First-principles data

## InGaZnO₄ (amorphous, quench rate = 3 K/ps), O atom (neighbours Ga at 1.82 Å (which has 4 O), Zn at 2.03 Å (4 O), In at 2.10 Å (6 O)), melt-quench model no. 5, without defects
r²SCAN results
remark: not checked against measurements; a learned potential made the glass
initial-state O 1s binding-energy shift (relative to its element's mean in the defect-free film): 0.00 eV

## α-cristobalite SiO2(101) with 4.9 single silanols per nm², C atom (in C5H13O2Si; bonded to 3 H and O; one of 2 alike) of the adsorbed product of the step O-H* + Si(nPr)(OMe)3 → O-Si(nPr)(OMe)2* + MeOH, coverage 0.61 per nm²
PBEsol ΔSCF on r²SCAN+rVV10 geometries results
remark: not checked against measurements; the product may have lower forms
core-level C 1s binding-energy shift (relative to C bonded to 3 H and O in gaseous Si(nPr)(OMe)3): -0.05 eV